Calculated properties

monoclinic ZrO2 (P21/c), Ge on Zr's site, charge -1, spin 1/2, about C1 symmetry, nucleus: Zr with 7 O at 2.04 to 2.28 Å, 3.65 Å from the atom with the most spin / r2SCAN on HSE06 geometries (remark: this charge is never the stable one) / CQ(⁹¹Zr): -21.6 MHz / atomic spin population (Voronoi partitioning): 0.012 electrons
ordered Hf0.5Zr0.5O2 (Pc), La dopant on a Hf site, polar orthorhombic phase, Hf and Zr in alternate (001) planes, charge 0, spin 1/2, about C1 symmetry, nucleus: Zr with 7 O at 2.03 to 2.27 Å, 2.27 Å from the atom with the most spin / r2SCAN on HSE06 geometries (remark: a lower, rearranged state exists; the defect's images may have set the spin's place) / CQ(⁹¹Zr): -31.7 MHz / atomic spin population (Voronoi partitioning): -0.005 electrons